Calculations on Hf3S5Se (Cm) with HSE06+D3(BJ) yield a heat of formation of -1.82 eV/atom.
Calculations on AgHgSbO₄ (No. 82) with r²SCAN yield a heat of formation of -0.70 eV/atom.
Calculations on ordered Cs₀.₅Rb₀.₅CaBi (No. 99) with MS0 yield a heat of formation of -0.74 eV/atom.
Calculations on ordered InAs₀.₂₅Sb₀.₇₅ (No. 156) with vdW-DF yield a heat of formation of -0.15 eV/atom.
Calculations on CsMgZn3As3 (Pmm2) with r²SCAN yield a heat of formation of -0.52 eV/atom.
Calculations on ordered Sn₀.₂Ge₀.₈ (No. 160) with OFR2 (remark: doubtful: it includes the strain energy of another functional's geometry) yield a heat of formation of 0.04 eV/atom.
Calculations on Cd₂ZnSeTe₂ (No. 8) with PET-MAD-S 1.6 (machine-learned potential) yield a heat of formation of -0.65 eV/atom.
Calculations on Ti₅NbC₃ (No. 157) with HSE06 yield a heat of formation of -0.74 eV/atom.